| compound | symmetry | case | theory | remark | result |
|---|---|---|---|---|---|
| Ti<sub>2</sub>PdPt | Cmmm, no. 65 | - | r²SCAN | - | asymmetry parameter η of the Pd EFG tensor 0.21 |
| FeNi<sub>9</sub>Sb<sub>2</sub> | P4/mmm, no. 123 | - | r²SCAN + spin-orbit coupling | - | orbital magnetic moment of iron with spins along c 0.051 μ_B; m<sub>orb</sub>(Fe) for M ∥ a 0.053 μ_B |
| Cs<sub>2</sub>Mn<sub>3</sub>PuF<sub>12</sub> | C2/m, no. 12 | - | r²SCAN+U | - | Pu 5f orbital occupancy per atom 4.9 |
| YInF6 | Fm-3m | Mg on In's site, in the growth that favours it most | r²SCAN with HSE06 band edges | further charges may be stable | energy of defect formation with the Fermi level at the gap centre 0.21 eV |